DFT-r2SCAN gives kappa-Co₃AlC [Pm3̄m] a volume of 10 Å³ per atom.
MGGAC gives Ba₄As₂HBr [R3̄m] a calculated smallest direct gap of 1.785 eV.
DFT-PBEsol gives LaAuGa₆ [P4/mmm] a resistivity at 300 K of 20 μΩ cm.
optB88-vdW predicts that ordered ZnS₀.₂₅Se₀.₇₅ [Pmmm] has a calculated band gap of 0.0 eV.
DFT-r2SCAN predicts that Hf2MoRu [P4/mmm] has a volume of 17 Å³ per atom.
DFT-r2SCAN gives TaTi3C2N2 [I4/mmm] a density of 7.749 g/cm³, a mean distance to the nearest neighbour of 2.149 Å, a lattice constant a of 4.327 Å, a lattice constant c of 8.619 Å and a mean distance from the Ta site to its 6 nearest neighbours of 2.167 Å.
DFT-HSE06 gives BeAl2SiP4 [I-42m] a calculated band gap of 2.0 eV.
DFT-PBEsol gives BaCuP [P63/mmc] a volume of 22 Å³ per atom.